Simulation summary

* KPu(SO₄)₂ (P1̄, #2): r2SCAN shifted to the HSE06 gap static refractive index n(0) 1.66, electronic dielectric constant 2.75, index of refraction n for 589 nm light 1.67, long-wavelength refractive-index anisotropy 0.037, 589 nm birefringence 0.041, Abbe number 70
* CaAu₂Si (Cmcm, #63): r²SCAN position of the reflectivity dip 620 nm, dip reflectivity R_dip 41 %
* Hg₃MnS₂F₆ (P3̄m1, #164): r2SCAN+U+rVV10 net spin moment 0.25 μB per atom
* Y7Co2Te2 (Imm2): r²SCAN C11 106 GPa, C12 37.0 GPa, C13 38.3 GPa, C22 101 GPa, C23 38.5 GPa, C33 92.9 GPa
* Ti₃As₂ (Pnma, #62): r²SCAN ΔE_f -1.02 eV/atom
* geikielite (MgTiO3) (R-3): GW (G₀W₀@r2SCAN) calculated VBM–CBM gap 5.91 eV [experiment: band gap 3.7 eV (298 K)]
* MgCu₆Al₈ (R3̄, #148): r²SCAN ε″ (interband, 0.5 eV) 43, ε″ (interband, 0.75 eV) 20, ε″ (interband, 1 eV) 21, ε″ (interband, 1.25 eV) 23, ε″ (interband, 1.5 eV) 22, ε″ (interband, 2 eV) 28
* Ra2TiTaO6 (I4/mmm): r2SCAN+U DOS effective mass m_d* of the conduction band 1.8 m0, effective DOS N_c (T = 300 K) 5.9e+19 cm⁻³, CB1–CB2 separation within the CBM spin channel 0.03 eV, effective mass of holes 4.7 m0, hole density-of-states effective mass 9.9 m0, VB effective density of states at 300 K 7.9e+20 cm⁻³
* Ac₆TcO₁₂ (R3̄, #148): HSE calculated VBM–CBM gap 1.55 eV
* BaNiPdSb₂ (I4̄m2, #119): r²SCAN ΔE_f -0.69 eV/atom
* LaNi2Ga2 (P4/nmm): r²SCAN (remark: elastically unstable) C11 170 GPa, C12 61.2 GPa, C13 90.8 GPa, C33 137 GPa, C44 -0.9 GPa, C66 0.4 GPa
* LiIn₂AsO₆ (R3, #146): r2SCAN shifted to the HSE06 gap absorption threshold for vertical transitions at α = 1 μm⁻¹ 4.33 eV, calculated onset–gap separation (E_onset − E_gap) 0.58 eV, absorption threshold for vertical transitions at α = 10 μm⁻¹ 4.98 eV, absorption coefficient at 589 nm from direct transitions 0.00 per μm, maximum theoretical PV efficiency for a 0.5-micrometer-thick absorber (direct absorption only) 0.1 %
* Cs₄KLiGa₂F₁₂ (R3̄m, #166): HSE calculated VBM–CBM gap 8.69 eV
* La₂Ni₁₆Cu (R3m, #160): r²SCAN maximum ρλ over the transport axes 20.1 ×10⁻¹⁶ Ω m², transport spin polarization P_t 62 %
* Na₂SrV₄O₁₂ (P4/nbm, #125): r²SCAN VB1–VB2 splitting 0.00 eV
* Ca₂Mg₃Pt₂ (C2/m, #12): r²SCAN ratio of absorption cross-section to particle volume for a small sphere suspended in water at wavelengths of 400 to 700 nm 33 μm²/μm³, ratio of absorption cross-section to particle volume for a small sphere suspended in water at wavelengths of 700 to 1350 nm 4.6 μm²/μm³